Simulation summary

When orthorhombic HfNb$_{5}$ (space group Cmmm, no. 65) (pressure: 7.5 GPa) is calculated with r²SCAN, the lattice constant a is 4.699 Å, the lattice constant b is 13.82 Å, the lattice constant c is 3.300 Å, the density is 9.964 g/cm³, the mean distance to the nearest neighbour is 2.787 Å and the mean distance from the Hf site to its 8 nearest neighbours is 2.903 Å.
We ran r²SCAN on tetragonal N$_{2}$ScZr (space group P4/mmm, no. 123) (-1.5% uniaxial strain parallel to [110]) and found that its lattice constant a is 3.193 Å, its lattice constant c is 4.545 Å, its density is 5.886 g/cm³, its mean distance to the nearest neighbour is 2.237 Å, its shortest distance from N to its first shell of neighbours is 2.237 Å and its longest distance from N to its first shell of neighbours is 2.278 Å.
We ran r²SCAN on rhombohedral As$_{3}$Ga$_{5}$N$_{2}$ (space group R3m, no. 160) and found that its lattice constant a is 3.697 Å, its lattice constant c is 45.45 Å, its density is 5.569 g/cm³, its mean distance to the nearest neighbour is 2.168 Å, its shortest distance from Ga to its first shell of neighbours is 1.929 Å and its longest distance from Ga to its first shell of neighbours is 2.442 Å.
We ran HSE06 on Ga2GeTe (space group I-42d) (at 4 GPa) and found that its lattice constant a is 5.848 Å, its lattice constant c is 11.72 Å, its density is 5.627 g/cm³, its mean distance to the nearest neighbour is 2.471 Å and its mean distance from the Te site to its 4 nearest neighbours is 2.684 Å.